Simulation summary

1. YNiGe2 (space group Cmcm), (001) surface, 4.1 Å film: r²SCAN surface energy σ 1.23 J/m²
2. tetragonal Rb₂TeBr₄I₂ (space group I4/m, #87): LAK (remark: doubtful: it includes the strain energy of another functional's geometry) formation enthalpy -1.25 eV per atom
3. trigonal GaBa₆Sb₂ (space group P31m, #157), neutral gallium-on-antimony antisite defect, 27-atom cell: GGA-PBEsol near-Fermi-level density of states (DOS, window half-width ≈ 0.4 eV) 0.855 states/eV per atom
4. TaRuB (space group Pmma), neutral Ta vacancy (11-fold site), 36-atom cell, from the pure elements: r²SCAN+SOC (remark: doubtful: it includes the strain energy of another functional's geometry) E_f 3.50 eV
5. cubic AgAuSb (space group F4̄3m, #216), neutral antimony vacancy, 24-atom cell, from the pure elements: mBEEF (remark: doubtful: it includes the strain energy of another functional's geometry) E_f 1.63 eV
6. NaCl-type cerium monoxide: r²SCAN-L V/N 15.5 Å³ per atom
7. K2FeRuS6 (space group R3m): GGA-PBEsol speed of sound (shear waves, polycrystal) 2.155 km/s, Debye temperature from elastic constants 257.9 K
8. trigonal Cu₂AgPd₃ (space group P3̄m1, #164): GGA-PBEsol lowest zone-center optical phonon frequency (negative if imaginary) 51.84 1/cm